DFT results

- tetragonal YOF in P4/nmm, (101) surface: r2SCAN specific surface energy 0.8 J/m2